Simulation summary

Formula & Space group & System & Theory & Remark & Change in the work of rigid separation from the pure host value, per indium atom [eV] & Maximum traction under rigid separation [GPa] & Change in peak cohesive stress (σ$_{max}$ − σ$_{max}$,pure)/σ$_{max}$,pure [%] \\
\hline
Cu & Fm-3m & cleavage through a sheet of In on Cu sites in the (100) plane, 3.92 In per nm² or 1 per 4 primitive cells of the plane, neutral cell, cut between atomic planes 1.79 Å apart & DFT (r2SCAN) & not checked against measurements & -0.89 & 20.0 & -15.0 \\